Compound; Symmetry; Case; Theory; Result
Ag1 Al3 Ti2 (11-20) surface; P3m1, no. 156; film thickness 5.8 Å; HSE06; work function 3.82 eV
Co4 Fe1 Pd4; C2/m, no. 12; -; HISS; calculated band gap 0.00 eV
Ge7 Mn2 Y3; P2/m, no. 10; -; r2SCAN; "lattice constant a 4.233 Å; lattice constant b 4.243 Å; lattice constant c 12.68 Å"
Nb3Ru4Al; P4/mmm; neutral Al-on-Nb antisite (14-fold site), 32-atom cell, from the pure elements; PBEsol; defect formation energy -1.69 eV